DFT results

At the r²SCAN level, ferroelectric potassium dihydrogen phosphate shows a STH binding energy of 1.74 eV and a self-trapped hole level depth of 3.71 eV. According to r²SCAN, an InTm₂Si₂(1 0 0) slab [#127] has a work function φ of 3.97 eV. According to r2SCAN+rVV10, the (21-30) surface of ThO2 [P63/mmc] (remark: perhaps lowered by a distortion) has a surface energy γ of 0.38 J/m². At the HSE06 level, Al₂MgSi₁₀O₂₄ [#8] shows a theoretical energy gap of 6.65 eV. According to r²SCAN, Hf₃Zn₈Mg₂₄Li₄O₄₀ [#1] has a formation energy of -2.64 eV/atom. According to an optimally tuned hybrid (PBE-based), K₆Si₂H₅S₄F [#4] has a theoretical lowest direct band gap minus fundamental band gap from the optimally tuned hybrid of 0.00 eV, a tuned short-range Fock exchange fraction α of 45.5 % and a spread of the WF selected for tuning of 3.05 Å². At the r2SCAN+rVV10 level, GaZrSc₃Si₂Te [#63] shows a compression modulus of 78 GPa. At the r²SCAN level, Ta₅Sr₆O₁₈ [#148] shows a maximum magnetic moment on an individual atom of 0.19 μ_B, a magnetisation μ_0M of 0.03 T and a Fermi-level spin polarization magnitude of 29 %. According to r²SCAN, a H interstitial defect in ordered Zr₀.₅Ti₀.₅N [#166] has a H binding energy (one added atom) of -1.40 eV, a ΔV on adding one H atom of 2.5 Å³ and a change in total magnetic moment of the cell on adding one H atom of 0.00 μ_B. According to r2SCAN+rVV10, Al₂Cd₂LiNaF₁₂ [#142] has a formation energy of -3.24 eV/atom. At the r²SCAN level, aluminum arsenate [#14] shows a net magnetization of 0.00 μB per atom. At the r²SCAN level, SrCdHf2O6 [Pmc21] shows a compression modulus of 174 GPa. At the HSEsol level, Nb₃Pb₂AgO₁₀ [#44] shows an average volume per atom of 13.6 Å³ per atom. Measurements on SrMoO4 (I41/a) find a density of 4.662 g/cm³ (298 K). At the r2SCAN+U level, scheelite-type strontium molybdate shows a mass density of 4.69 g/cm³ and an energy relative to competing phases of -251 meV atom⁻¹. According to r²SCAN, IrAlF₆ [#14] has a formation energy of -2.68 eV/atom. At the HSE06 level, VTe [P4/nmm] shows a theoretical energy gap of 0.43 eV.